{"compound": "Ba5Sb2OTe", "space_group": "P4/mmm, tetragonal", "method": "HSE06", "computed min. direct gap [eV]": 1.098}